α-quartz SiO₂(0001) with 9.7 geminal silanols/nm² and 2.8 added HF/nm², one impact of a neutral 50 eV Ar atom, incident along the normal, on a line that passes 1.49 Å from H 2.4 Å above the top and 1.65 Å from O 1.6 Å above the top, slab at 0 K, depths below the host's highest atom, negative above it by r2SCAN molecular dynamics (remark: the total energy wasn't well conserved; one trajectory, not a mean) => kinetic energy of the projectile (at 0.8 fs) 50.03 eV, kinetic energy of the projectile (at 5 fs) 50.01 eV, kinetic energy of the projectile (at 9.2 fs) 49.69 eV, kinetic energy of the projectile (at 13.4 fs) 48.14 eV, kinetic energy of the projectile (at 17.6 fs) 44.69 eV, kinetic energy of the projectile (at 22 fs) 40.31 eV
HfZrO4 (Pc), N on O's site next to Si on Hf's site, polar orthorhombic phase, Hf and Zr in alternate (001) planes, charge +2, spin 1/2, on the O site with 2 Hf and 2 Zr at a mean 2.19 Å, about C1 symmetry, nucleus: Zr with 6 O at 2.00 to 2.17 Å and 1 N at 2.39 Å, 2.39 Å from the atom with the most spin by PBEsol on HSE06 geometries (remark: the isotropic part lacks core polarization) => axial ⁹¹Zr hyperfine coupling b (A∥ = a + 2b) 0.31 MHz
aqueous cleavage of the Ga-O bond of Ga(OH)2(H2O)-OZn(OH)(H2O)2 (a cluster model of an oxide of In, Ga, Zn or Sn, such as IGZO or ITO) by HF with H3O⁺, reactants plus 3 explicit H2O, preformed etchant complex conc. 1 M, incoming group attaches to the metal first by B3LYP-D4/C-PCM (remark: this method missed its lab check; the metal has fewer neighbors than in many solids, so may react far more easily than its film; the metal may hold too few waters; ωB97M-V's barriers on metals are below measured ones; forms with a further bridge, which can be much lower, were left out) => Gibbs energy rise at 25 °C (between the two points that set ωB97M-V's barrier) 50.6 kJ/mol
α-Al₂O₃ (R3̄c), Al-site Hf complexed with O-site Cl (HfAl–ClO), charge +1, spin 1/2, about C1 symmetry, nucleus: O with 3 Al at 1.83 to 1.95 Å and 1 Hf at 2.08 Å, 2.08 Å from the atom with the most spin by HSE06 => isotropic ¹⁷O hyperfine coupling a -3.26 MHz, axial ¹⁷O hyperfine coupling b (A∥ = a + 2b) -6.03 MHz, quadrupole coupling eQVzz/h of ¹⁷O -2.51 MHz, field-gradient asymmetry η 0.71, net spin on the atom (in its Voronoi cell) 0.065 electrons, net p spin on the atom (in its PAW sphere) 0.015 electrons